Computed values

Task: estimate the DFT-r2SCAN result for ZrMn6Sn2Ge2As2 [P6/mmm].
Answer: average volume per atom 17 Å³/atom